Computed values

Compound	System	Method	Remark	Back-bond strength as mean ICOHP before modification, Si–Si bonds that stay intact at surface Si bonding to 1 added H [eV]	⟨ICOHP⟩ of intact Si–Si backbonds, after modification, surface Si with 1 added H [eV]
originally adsorbate-free Si(111) in the (2×2) adatom/rest-atom reconstruction, with 7.8 H nm⁻² added by adsorption	cell area 1.53 nm²	r²SCAN+rVV10	a rebuilt layer, which a real surface needn't reach; from a provisional projection	-5.07	-5.57